Compound; Case; Functional; Remark; Result
•C≡Si3 defect near the interface of SiO₂ on polar-face 4H-SiC in model 4; 0.8 Å into the 4H-SiC from interface 2, the C face, (000-1), of 4H-SiC against SiO2, total charge 0, reaction: C• + H2 → C-H + H; r²SCAN + transition-state theory with a kT/h prefactor; "one path at one site in one model; the same calculation in HSE06 missed its lab check"; "log10 of the zero-point-corrected forward rate per second (at 125 °C) 6.8; log10 of the zero-point-corrected forward rate per second (at 400 °C) 9.5; log10 of the zero-point-corrected reverse rate per second (at 125 °C) 7.0; log10 of the zero-point-corrected reverse rate per second (at 400 °C) 9.7"
an O vacancy near the interface of amorphous Al2O3 on amorphous InGaZn4O7; 1.9 Å into the amorphous Al2O3 from interface 1, total charge +2, reaction: H in the O vacancy + H on a nearby anion → the vacancy + H2; r²SCAN + transition-state theory with a kT/h prefactor; "one path at one site in one model; the reactants have a lower arrangement; not checked against measurements"; "log10 of the zero-point-corrected forward rate per second (at 125 °C) 8.2; log10 of the zero-point-corrected forward rate per second (at 400 °C) 10.4"
Si dangling bond (backed by three Si) near the interface of HfO2/SiO2 on Si(001) (model 2); 0.6 Å into the Si from interface 1, the upper (001) face of Si against SiO2, total charge 0, reaction: Si• + H2 → Si-H + H; r²SCAN+rVV10 + transition-state theory with a kT/h prefactor; "one path at one site in one model; the same calculation in HSE06 missed its lab check"; "log10 of the zero-point-corrected forward rate per second (at 125 °C) -0.2; log10 of the zero-point-corrected forward rate per second (at 400 °C) 5.4"
Si dangling bond bonded to two O atoms and one Si atom near the interface between SiO₂ and Si(001) in model 2; 0.9 Å into the amorphous SiO2 from interface 1, total charge 0, reaction: Si• + H2 → Si-H + H; r²SCAN + transition-state theory with a kT/h prefactor; "one path at one site in one model; the same calculation in HSE06 missed its lab check"; "log10 of the zero-point-corrected forward rate per second (at 125 °C) 2.7; log10 of the zero-point-corrected forward rate per second (at 400 °C) 7.1"
an N dangling bond (backed by three Ga) near the interface of Al2O3 on Al0.25Ga0.75N(0001); 1.0 Å into the Al0.25Ga0.75N from interface 2, the N face, (000-1), of Al0.25Ga0.75N against Al2O3, total charge 0, reaction: N-H + H′2 → N-H′ + HH′; RPBE + transition-state theory with a kT/h prefactor; "one path at one site in one model; not checked against measurements"; "log10 of the zero-point-corrected forward rate per second (at 125 °C) -9.8; log10 of the zero-point-corrected forward rate per second (at 400 °C) -0.3; log10 of the zero-point-corrected reverse rate per second (at 125 °C) -9.8; log10 of the zero-point-corrected reverse rate per second (at 400 °C) -0.3"
model 2 of the a-SiO₂/a-InGaZnO₄ interface with a nearby oxygen vacancy; 1.2 Å into the amorphous InGaZnO4 from interface 1, total charge 0, reaction: the O vacancy + H2 → 2 H on its cations; HISS + transition-state theory with a kT/h prefactor; "one path at one site in one model; an end point may not be fully relaxed; not checked against measurements"; "log10 of the zero-point-corrected forward rate per second (at 125 °C) -1.6; log10 of the zero-point-corrected forward rate per second (at 400 °C) 4.5"
an O vacancy near the interface of HfO2/SiO2 on Si0.75Ge0.25(001) strained to Si; 1.2 Å into the amorphous SiO2 from interface 1, the upper (001) face of Si0.75Ge0.25 against SiO2, total charge 0, reaction: Si-Si + H2 → Si-H + H-Si; r²SCAN+rVV10 + transition-state theory with a kT/h prefactor; "one path at one site in one model; not checked against measurements"; "log10 of the zero-point-corrected forward rate per second (at 125 °C) -12.9; log10 of the zero-point-corrected forward rate per second (at 400 °C) -2.1; log10 of the zero-point-corrected reverse rate per second (at 125 °C) -25.4; log10 of the zero-point-corrected reverse rate per second (at 400 °C) -9.5"
an O vacancy near the interface of SiO2 on Si0.75Ge0.25(001) strained to Si; 0.9 Å into the Si0.75Ge0.25 from interface 1, total charge 0, reaction: Si-Si + HF → Si-F + H-Si; HISS + transition-state theory with a kT/h prefactor; "one path at one site in one model; the reactants have a lower arrangement; not checked against measurements"; "log10 of the zero-point-corrected forward rate per second (at 125 °C) 2.8; log10 of the zero-point-corrected forward rate per second (at 400 °C) 7.2"